Simulation summary

Compound; Symmetry; Theory; Remark; Magnetic moment per atom [μB per atom]
RbBH4; P42/nmc; r²SCAN; -; 0.00
La2 O5 Sn1; No. 15; r2SCAN+rVV10; -; 0.00
Co1 Fe1 Ge2 La4 N6 Ti2; No. 115; r²SCAN; the magnetic order is undecided; 0.06
O13 Pd1 Te6; No. 148; HSE06+D3; -; 0.00
Cu4ZnO3; P63/mmc; r²SCAN; -; 0.00
Co1 La1 O5 Sr2; No. 5; r2SCAN+U; -; 0.00
As2 Fe1 Pd1 Se2; No. 4; r²SCAN; -; 0.00
Al1 Fe3 Zr2; No. 194; PBEsol; the magnetic order is undecided; 0.00